Calculated properties

Crystal & Case & Theory & Remark & Result \\
\hline
w-Al0.86B0.14N(0001) parallel-plate capacitor (WSi2(110) plates, shorted, V = 0) & 8 cation planes thick, ordered alloy with zigzag chains of the rarer cation, tetragonal WSi2 strained to fit the film, single domain & r²SCAN+rVV10 & not checked against measurements & mean out-of-plane polar cation-anion offset in the bulk 0.56 Å \\
gaseous Sb(vinyl)3 & name: trivinylantimony & binary-encounter-Bethe (BEB) theory on G0W0 levels//ωB97X-D3(BJ) & not checked against measurements & total electron-impact ionization cross section at 70 eV 20.9 Å²; total electron-impact ionization cross section at 100 eV 19.8 Å²; total electron-impact ionization cross section at 200 eV 15.2 Å²; total electron-impact ionization cross section at 500 eV 8.67 Å²; total electron-impact ionization cross section at 1000 eV 5.19 Å² \\
bare α-Al2O3(1-102) & ordered monolayer of the phosphonic acid C8H19O3P (R-PO(OH)2 → RPO3H* + H*, R = octyl, H* on a surface anion), 4.11 molecules per nm², 1 per cell & rev-vdW-DF2 & not checked against measurements & reaction energy per molecule (from the uncoated surface and the gas, negative if favourable) -4.56 eV; reaction energy per area (from the uncoated surface and the gas, negative if favourable) -18.7 eV/nm² \\
interstitial Si near the interface of SiO2 on Si3N4 & 2.4 Å into the amorphous Si3N4 from interface 1, bonded to 2 N + 1 O + 1 Si at charge +2, bonded to 2 N + 1 Si at charge -2 & HSE06 hybrid DFT & one site in one model; includes a wider rearrangement of the stack; the defect moves or rebonds away from this site; its depth differs with its charge; this method missed its lab check & transition level above valence band of amorphous Si3N4 (0/-2) 3.30 eV; transition level below conduction band of amorphous Si3N4 (0/-2) 1.14 eV; transition level above valence band of amorphous SiO2 (0/-2) 5.72 eV; transition level below conduction band of amorphous SiO2 (0/-2) 1.76 eV \\